Calculated properties

hexagonal Co4GePb (P-6m2)
functional: SevenNet-0 (machine-learned potential)
volume: 13.4 Å³ per atom

monoclinic NaFeSn2O6 (C2/c), +1.6% biaxial strain in the (001) plane, other dimensions held
functional: LAK
remark: not the ground state
largest spin moment on one atom: 4.162 μB

orthorhombic K4Li2AsP (Amm2), -3% biaxial strain in the (001) plane
functional: r2SCAN
theoretical smallest direct gap: 1.553 eV

orthorhombic Ni2PdIn3 (Cmmm), at 6 GPa
functional: PBEsol
density of states within about 0.2 eV of the Fermi level: 0.467 states/eV per atom